Within GFN1-xTB (tight binding), 2H-GeSi (uniaxial strain ∥ [11-20]: -1.2%) is found to have a lowest Γ-point phonon frequency excluding acoustic modes (imaginary reported as negative) of 62.00 cm^-1.

A two-dimensional crystal of zirconium ditelluride (ZrTe2) (uniaxial Δa/a0 = +1%, with a the shortest lattice vector) was studied in DFT-PBE, where its lowest Γ-point phonon frequency excluding acoustic modes (imaginary reported as negative) equals 95.25 cm^-1.

monoclinic O7ScSi2Y (C2) (biaxially strained by +3.6% in the (001) plane, cell otherwise fixed) was studied in DFT-r2SCAN, where its lowest Γ-point phonon frequency excluding acoustic modes (imaginary reported as negative) equals 112.2 cm^-1, its one-third of the trace of the high-frequency dielectric tensor equals 3.218 and its directionally averaged long-wavelength refractive index equals 1.794.

Within PBE+D3, 1T-tin diselenide (P-3m1) (uniaxial strain ∥ [11-20]: +1.5%) is found to have a lowest Γ-point phonon frequency excluding acoustic modes (imaginary reported as negative) of 119.7 cm^-1.

Within MACE-MPA-0 (machine-learned potential), orthorhombic HfS8SiSnZr (Pmmm) is found to have a lowest Γ-point phonon frequency excluding acoustic modes (imaginary reported as negative) of -176.8 cm^-1.

Within SevenNet-0 (machine-learned potential), Ta8C5 (R-3m) is found to have a lowest Γ-point phonon frequency excluding acoustic modes (imaginary reported as negative) of 99.10 cm^-1.

Within Stillinger-Weber (force field), orthorhombic Cd2Hg2S3Se (Pmm2) is found to have a lowest Γ-point phonon frequency excluding acoustic modes (imaginary reported as negative) of 56.94 cm^-1.

tetragonal Al2MoO6 (P42/mnm) was studied in DFT-PBE, where its lowest Γ-point phonon frequency excluding acoustic modes (imaginary reported as negative) equals 79.98 cm^-1.

A two-dimensional crystal of gallium selenide (GaSe) (+1.6% in-plane biaxial strain) was studied in DFT-PBEsol, where its lowest Γ-point phonon frequency excluding acoustic modes (imaginary reported as negative) equals 53.26 cm^-1.

Within DFT-PBE, alpha-sodium aluminate (R-3m) (uniaxial strain ∥ [1-100]: -0.5%) is found to have a lowest Γ-point phonon frequency excluding acoustic modes (imaginary reported as negative) of 190.4 cm^-1, a one-third of the trace of the high-frequency dielectric tensor of 2.968 and a directionally averaged long-wavelength refractive index of 1.723. In experiments on unstrained NaAlO2 (Pna21), the refractive index is 1.566 (at 589 nm).

Within rVV10, trigonal BrPSn (P3m1) (at a pressure of 2 GPa) is found to have a lowest Γ-point phonon frequency excluding acoustic modes (imaginary reported as negative) of 49.86 cm^-1.

Within SevenNet-0 (machine-learned potential), Li2CrSe2 (P-4m2) is found to have a lowest Γ-point phonon frequency excluding acoustic modes (imaginary reported as negative) of 87.46 cm^-1.

Within PET-OMAD-S+D3(BJ) (machine-learned potential), orthorhombic MoSe4W (Pmmn) (uniaxial strain ∥ [001]: -3%) is found to have a lowest Γ-point phonon frequency excluding acoustic modes (imaginary reported as negative) of 29.57 cm^-1.

Within DFT-PBE, cubic CsH6MnNa (F-43m) is found to have a lowest Γ-point phonon frequency excluding acoustic modes (imaginary reported as negative) of -306.9 cm^-1.

Within SevenNet-0 (machine-learned potential), tetragonal Ag2NbO6Ta (P4/mmm) (same cell size and shape as K2TaNbO6) is found to have a lowest Γ-point phonon frequency excluding acoustic modes (imaginary reported as negative) of -184.6 cm^-1.

Ni2Pd (P-6m2) was studied in SevenNet-l3i5 (machine-learned potential), where its lowest Γ-point phonon frequency excluding acoustic modes (imaginary reported as negative) equals 58.71 cm^-1.